Calculated properties

* Zn2Sr2As3 in C2/m: an optimally tuned hybrid (PBE-based) tuned share of exact exchange at short range 24.9 %, spread of the Wannier function that it's tuned on 3.69 Å²
* tetragonal yttrium lithium fluoride: an optimally tuned hybrid (PBE-based) tuned share of exact exchange at short range 44.8 %, spread of the Wannier function that it's tuned on 0.59 Å²